{"compound": "UBN", "space_group": "Cmcm", "method": "optPBE-vdW", "theoretical band gap [eV]": 0.00}
{"compound": "Nb2MoSe2Te4", "space_group": "P3m1", "system": "P substituting for Se (site 2 of 2), 12.5% P", "method": "rVV10", "remark": "doubtful: the cells may differ in a second way, such as a distortion that only some of them made, so their differences needn't come from the stated change", "DOS within ~0.4 eV of EF [states/eV per atom]": 0.671}
{"compound": "In2CrMnO6", "space_group": "P1", "system": "N-on-O substitution (site 4 of 6), 1 in every 18 substituted", "method": "PBEsol+DMFT", "maximum PM-phase persistent d-shell moment [μ_B]": 3.892, "largest instantaneous d-electron local moment [μ_B]": 3.966}
{"compound": "Sc3InGa4O12", "space_group": "C2/m", "method": "GGA-PBEsol", "B0 [GPa]": 188}
{"compound": "CrZn4", "space_group": "I4/m", "method": "vdW-DF", "total magnetic moment per atom [μB per atom]": 0.71}
{"compound": "stannite Cu2CdSnS4", "space_group": "I-42m", "system": "Pb substituting for Cu, 1 in 8", "expt.": "undoped Cu2CdSnS4 (tetragonal, I-42m): band gap 1.4 eV", "method": "HSE", "theoretical largest energy gap near the Fermi level [eV]": 0.901, "theoretical energy gap between occupied and unoccupied states [eV]": 0.000}
{"compound": "BaBrI", "space_group": "P-62m", "method": "AM05", "me* [m0]": 0.55}
{"compound": "Ga2AlAsTe3", "space_group": "Cm", "method": "PET-OMat-S (machine-learned potential)", "mean atomic volume [Å³/atom]": 29.8}
{"compound": "BaSrSi", "space_group": "Pnma", "method": "HSE", "mean atomic volume [Å³/atom]": 36.2}
{"compound": "AgSnCl3", "space_group": "R-3", "system": "(0001) surface, 12.0 Å thick layer", "method": "GGA-PBEsol", "E_vac − E_CBM [eV]": 3.90}
{"compound": "MgFeO2", "space_group": "P4/mmm", "method": "r²SCAN", "DOS within ~0.4 eV of EF [states/eV per atom]": 0.510, "spin polarisation near the Fermi level [%]": -99.98, "maximum local spin moment [μ_B]": 3.659, "enthalpy of mixing ΔH_mix from the Fm-3m end members FeO and MgO [meV/atom]": 51.97}
{"compound": "La2CrAl3", "space_group": "P6_3/mmc", "method": "GGA-PBEsol", "DOS within ~0.4 eV of EF [states/eV per atom]": 0.711, "spin polarisation near the Fermi level [%]": -14.02, "GH [GPa]": 48.23, "Young's modulus (Voigt–Reuss–Hill average) [GPa]": 117.3, "c11 [GPa]": 120.4, "c12 [GPa]": 28.25}
{"compound": "Ca2MgS3", "space_group": "Immm", "method": "r2SCAN+D3(BJ)", "mean atomic volume [Å³/atom]": 20.9}
{"compound": "NbS2 (niobium disulfide)", "space_group": "Cmcm", "method": "r2SCAN+D3(BJ)", "DOS within ~0.4 eV of EF [states/eV per atom]": 0.688}
{"compound": "Rh2O3(II)-type ferric oxide", "system": "(100) surface, 3.4 Å thick layer", "method": "GGA-PBEsol", "total magnetic moment per atom [μB per atom]": 1.24}
{"compound": "GeHfO3", "space_group": "R3m", "method": "GGA-PBEsol", "mean atomic volume [Å³/atom]": 13.9}
{"compound": "MgNbZn2", "space_group": "P4/mmm", "system": "(110) surface, 8.3 Å thick layer", "method": "DFT-LDA", "remark": "doubtful: it includes the strain energy of another functional's geometry", "surface energy σ [J/m2]": 1.55}
{"compound": "Ta5NbAs3P3", "space_group": "P3m1", "system": "neutral O interstitial defect, 36-atom supercell", "method": "optB88-vdW", "DOS within ~0.4 eV of EF [states/eV per atom]": 0.190}
{"compound": "Ba2Mg4AgAuSi2", "space_group": "Amm2", "method": "r2SCAN+rVV10", "remark": "doubtful: it includes the strain energy of another functional's geometry", "enthalpy of mixing ΔH_mix from the I4mm end members BaMg2AuSi and BaMg2AgSi [meV/atom]": -0.125}
{"compound": "Cu4Co2SiGeO10", "space_group": "Cm", "method": "GGA-PBEsol", "DOS within ~0.4 eV of EF [states/eV per atom]": 0.567, "spin polarisation near the Fermi level [%]": -35.33, "maximum local spin moment [μ_B]": 2.480}
{"compound": "Ba4SrSn3O12", "space_group": "Im-3m", "system": "neutral missing O atom (next to 1 Sn), 40-atom cell, μi = μi(pure element)", "method": "HSE", "remark": "doubtful: it includes the strain energy of another functional's geometry", "defect formation energy [eV]": -1.95}
{"compound": "Fr2RbScF6", "space_group": "Fm-3m", "system": "Zr-on-Sc substitution, 1 in every 4 substituted", "method": "HSE", "theoretical largest energy gap near the Fermi level [eV]": 7.851, "theoretical energy gap between occupied and unoccupied states [eV]": 0.403, "total spin magnetic moment of the cell [μ_B]": 1, "maximum local spin moment [μ_B]": 0.754}
{"compound": "Si2CN4", "space_group": "Pc", "system": "Ni-on-Si substitution, 1 in every 8 substituted", "method": "B1WC", "remark": "doubtful: the moment doesn't fit the electron count, so bands are partly filled on this k-mesh", "theoretical largest energy gap near the Fermi level [eV]": 3.065, "theoretical energy gap between occupied and unoccupied states [eV]": 0.000, "total spin magnetic moment of the cell [μ_B]": 3.249, "maximum local spin moment [μ_B]": 1.774}
{"compound": "MgInAl", "space_group": "I4mm", "system": "neutral In-on-Mg antisite, 27-atom supercell", "method": "r2SCAN+D3(BJ)", "DOS within ~0.4 eV of EF [states/eV per atom]": 0.424}